r2SCAN meta-GGA predicts that Os on Al's site in α-Al2O3 in R-3c (net spin 2 μB at charge +3 and 3 μB at charge +2) (remark: one charge would lose its carrier to a band; such barriers missed their lab check, and real ones can be far lower) has a hole capture barrier Eb (classical, CCD, initial charge state q = +2) of 0.39 eV.
r2SCAN-D4//ωB97X-D3(BJ) gives the gas-phase dissociation TiCpCl → TiCp + Cl (remark: not checked against measurements; a ground state's spin is unsure) a ΔE_diss(0 K) of 5.52 eV.
HSE06-D3(BJ)//r2SCAN+rVV10 gives the reaction Ga(acac)2* + F* → Ga vacancy + GaF(acac)2(g) at a top Ga atom (originally bonded to 3 F and 2 O) on (010) surface of fluorinated β-Ga2O3, 11.6 F atoms/nm² (1.37 nm² surface cell) (remark: not checked against measurements; a state may be metastable; the surface is metastable, as it has a lower form) a ΔE_des of the etch product of 4.57 eV.
HSE06 on r2SCAN geometries gives an O atom (bonded to 1 In and 2 Ga; 2.89 Å from the defect) at an O vacancy holding one H (charge -1; as H on metal; the missing O was bonded to 3 Ga; nearest metals Ga at 1.4 Å, In at 2.1 Å, Zn at 2.4 Å, Ga at 3.3 Å and Ga at 3.4 Å) in amorphous 1:3:2 indium-gallium-zinc oxide (remark: such values missed their lab check; a learned potential made the glass; metals trap two of the electrons, and in HSE06 such forms are almost never as stable as charge +1) a ¹⁷O quadrupole coupling constant (C_Q) of -5.70 MHz.
r2SCAN+rVV10 gives octafluorocyclobutane adsorbed on bare cubic TaN(100), distorted (coverage 0.65 per nm², reacted: split into C4F6 (on Ta) and 2 × F (on Ta), 2 C-F bonds opened) (remark: the thin slab distorts; the surface is metastable, as it has a lower form) a nonlocal dispersion contribution to the adsorption energy of -0.48 eV.
rev-vdW-DF2 gives the reaction AlCl3(g) → 1/2 [AlCl3]2(g) (remark: this method missed its lab check, putting depositions too far uphill) a ΔE_elec of reaction of -0.63 eV, a free energy of reaction, ΔGr, at 200 °C and a partial pressure of 1 bar for each gas of -0.22 eV, a free energy of reaction, ΔGr, at 300 °C and a partial pressure of 1 bar for each gas of -0.14 eV and a free energy of reaction, ΔGr, at 400 °C and a partial pressure of 1 bar for each gas of -0.06 eV.
ωB97M-V//ωB97X-D3(BJ) gives the gas-phase dissociative electron attachment e⁻ + AlH2(iPr) → AlH2⁻ + iPr (remark: not checked against measurements) a 0 K thermochemical limit for the reaction of 1.97 eV.
HSE06 ΔSCF on r2SCAN geometries predicts that the nitrogen–vacancy complex (N_O–V_O) in monoclinic ZrO2 in P2_1/c (charge +1, on the O site with 3 Zr at 2.05 to 2.16 Å and the O site with 4 Zr at 2.15 to 2.27 Å, atom: Zr with 5 O at 2.06 to 2.27 Å and 1 N at 2.08 Å, 2.1 Å from the defect) (remark: such values missed their lab check, which had only other elements) has an EB(Zr 3d) − EB(Zr 3d, perfect crystal) of -0.31 eV.
r2SCAN meta-GGA gives oxygen interstitial (O_i) in amorphous In-Zn oxide with In:Zn = 1:1 (net charge -1, O-In bond distances: 2.10/2.13/2.13 Å) (remark: a learned potential made the glass) a Bader partial charge on that oxygen of -1.15 e.
GGA-PBEsol predicts that a (111) superlattice composed of the perovskites SrTiO3 and SrSnO3 (fully relaxed P21/c cell, repeat of 1 + 1 cation layers) (remark: not checked against measurements) has a frequency of the lowest optical mode at Γ in the 40-atom cell without LO-TO splitting of 70 1/cm and a highest Γ-point optical phonon frequency (40-atom cell, without LO-TO splitting) of 776 1/cm.
r2SCAN meta-GGA gives an O atom (bonded to 1 Ga and 2 Zn; to 1 Ga and 3 Zn without the defect; 3.01 Å from the defect) at an O vacancy (charge +2; the missing O was bonded to 2 In, 1 Ga and 1 Zn; nearest metals In at 2.4 Å, In at 2.5 Å, Zn at 2.6 Å, Ga at 2.8 Å and Zn at 2.9 Å) in amorphous 2:1:3 indium-gallium-zinc oxide (remark: not checked against measurements; a learned potential made the glass; without the cell's charged background, about 0.2 eV higher per unit of positive charge; with the core hole its sign may differ) a ΔEB(O 1s, initial state) with respect to the pristine-film O average of -0.36 eV and a change in the atom's initial-state O 1s binding energy on introducing the defect of -0.14 eV.
GGA-PBEsol predicts that a substitutional cadmium impurity at the titanium site in rocksalt TiN (remark: not checked against measurements) has a formation energy change ΔE_form for a -1.5% hydrostatic change in cell volume of 195 meV, a formation energy change ΔE_form for a +1.5% hydrostatic change in cell volume of -190 meV, a strain-induced change in formation energy, (001) biaxial strain of -2% of 416 meV, a strain-induced change in formation energy, (001) biaxial strain of +2% of -406 meV, a formation energy relative to the unstrained crystal at -1% strain under [100] uniaxial stress of 86 meV and a formation energy relative to the unstrained crystal at +1% strain under [100] uniaxial stress of -86 meV.
r2SCAN+rVV10 predicts that Ni adatom on free-standing O-doped 1H-MoTe2 monolayer (one upper-face Te replaced by O) (adsorption site on approach from below) has an atoms-in-molecules (AIM) charge on Ni of -0.26 e, a Hirshfeld atomic spin moment, Ni of 0.00 μB, a M_tot of 0 μB, a shortest Ni-Mo distance of 2.33 Å and a shortest Ni-Te distance of 2.42 Å.
PBEsol + Boltzmann transport with a constant mean free path predicts that the iridium palladium boride IrPdB in Fdd2 (r2SCAN-relaxed structure, c < a < b) (remark: the same calculation in r2SCAN missed its lab check) has an apparent carrier density 1/(e·abs(⟨RH⟩)) at 295 K of 4.26 ×10²² cm⁻³ and a μ_Hall/ℓ (T = 295 K, MFP ℓ in nm) of 0.886 cm² V⁻¹ s⁻¹.
ωB97M(2)//PBE0-D3(BJ) predicts that the gas-phase reaction RhF3 + SiH4 → RhHF2 + SiH3F (remark: not checked against measurements) has a ΔH_298K for the reaction of -195.1 kJ mol⁻¹.
r2SCAN meta-GGA predicts that an In atom (with a share of the trapped electrons; neighbours O at 2.13, 2.23, 2.25 and 2.27 Å; nearest metal Zn at 2.78 Å; 1.54 Å from the defect) at an O vacancy holding one H (charge -1; as H on metal; the missing O was bonded to 2 In and 2 Ga; nearest metals In at 1.5 Å, Zn at 1.7 Å, In at 2.3 Å, Ga at 2.8 Å and Ga at 3.7 Å) in amorphous 4:2:3 indium-gallium-zinc oxide (remark: not checked against measurements; a learned potential made the glass; metals trap two of the electrons, and in HSE06 such forms are almost never as stable as charge +1; without the cell's charged background, about 0.2 eV higher per unit of positive charge; with the core hole its sign may differ) has a ΔEB(In 1s, initial state) with respect to the pristine-film In average of 0.60 eV and a change in the atom's initial-state In 1s binding energy on introducing the defect of 0.59 eV.
GGA-PBEsol gives H interstitial in a stack of monoclinic HfO2(010) between two Mo(110) electrodes (interface #1, 1.2 Å from the electrode's outermost atomic layer, 9.4×10¹³/cm²) (remark: one site in one model; not checked against measurements) an E^f at EF of the metal electrode, vs. H2 molecules of -0.76 eV.
r2SCAN+rVV10 predicts that a lone Ru adatom at an A step (square microfacet) of Ru(0001), with Sb at every third step-edge site (remark: this method missed its lab check on barriers; the adatom is metastable, as it's lower once it enters or rearranges the surface; functionals disagree on its spin; the slab's magnetism may be an artefact; the added element's arrangement is assumed) has a migration barrier along the step bottom, by hopping of 1.360 eV, a hopping barrier for interlayer transport down the step, measured from the upper-edge site of 0.781 eV and a step-descent barrier by exchange, from the upper step edge of 0.383 eV.
r2SCAN+rVV10 gives one NH3 molecule in SiO2 (amorphous) (most favorable site in one cell, center to nearest glass atom 2.28 Å before insertion, shortest contact after insertion 2.03 Å for N–Si) (remark: not checked against measurements; a learned potential made the glass) an E_sol (vs. free gas, < 0 if bound) of -0.74 eV and a zero-point energy correction to the solution energy of 0.16 eV.
PBEsol ΔSCF on r2SCAN+rVV10 geometries predicts that a C atom (in CH3Cl2Si; bonded to 3 H and Si) of reacted SiMeCl3 (split into CH3Cl2Si (on Ni and Si) and Cl (on Si)) on clean NiSi(010) (Pnma setting, b the shortest axis) (adsorption density 0.89 nm⁻²) (remark: not checked against measurements; the thin slab distorts; the surface is metastable, as it has a lower form; other products may be lower) has a core-level C 1s binding-energy shift (relative to C bonded to 3 H and Si in gaseous SiMeCl3, after adding the adsorbate-free surface's work function) of -1.89 eV.
PBE0-D3(BJ) on r2SCAN+rVV10 geometries predicts that one Kr atom in hydrogenated amorphous silicon carbonitride (SiCN:H) with 39% H (modelled as Si36N22C28H54) (at one cell's lowest site, centred 2.97 Å from the nearest atom of the undisturbed glass, closest contact Kr to H 2.97 Å) (remark: not checked against measurements; the glass is a bond-switching model) has an E_sol (vs. free gas, < 0 if bound) of -0.34 eV.
r2SCAN meta-GGA gives Si on Hf's site next to a vacancy of O in monoclinic HfO2 in P21/c (in its lowest form at each charge) (remark: not checked against measurements) an algebraically smallest eigenvalue of Pij, the elastic dipole tensor, in the 0 charge state (positive if the crystal expands) of -0.2 eV, a middle principal value of the elastic dipole tensor Pij at q = 0 (positive = expands the crystal) of 2.6 eV and a largest principal value of the elastic dipole tensor in charge state 0 (positive for lattice expansion) of 5.9 eV.
PBEsol + Boltzmann transport with a constant relaxation time predicts that the niobium nickel silicide NbNiSi in Pnma (r2SCAN-relaxed structure, b < a < c) (remark: the same calculation in r2SCAN missed its lab check on Hall coefficients for a constant mean free path; a component's sign depends on the scattering that is assumed) has an ordinary low-field Hall coefficient RH for B ∥ a at 295 K (negative for electrons) of -3.56 ×10⁻¹⁰ m³/C, an ordinary Hall effect (OHE) coefficient in a weak b-axis magnetic field at 295 K (negative for electrons) of -2.11 ×10⁻¹⁰ m³/C, a normal Hall coefficient at 295 K in a weak magnetic field parallel to c (negative for n-type conduction) of -5.81 ×10⁻¹⁰ m³/C and a directionally averaged low-field Hall coefficient R0 at T = 295 K of -3.83 ×10⁻¹⁰ m³/C.
ωB97M-V//ωB97X-D3(BJ) predicts that the gas-phase dissociation SiF(NH2)2 → SiF(NH2) + NH2 (remark: not checked against measurements) has a ΔE_diss(0 K) of 2.34 eV.